Computed values

## interstitial H near the interface of amorphous Al2O3 on ZnO(11-20), 2.3 Å into the ZnO from interface 1, bonded to 1 O at charge +1, bonded to 2 Zn at charge -1
HSE06 results
remark: one site in one model; one charge is only metastable; this method missed its lab check; includes rebonding
vertical CTL from q = 0 to q = +1 with respect to the ZnO VBM: -0.07 eV
relaxation energy after the vertical transition from charge 0 to +1: 5.34 eV
offset ΔQ of the potential energy minima in the configuration coordinate diagram, +1/0: 6.8 amu^½ Å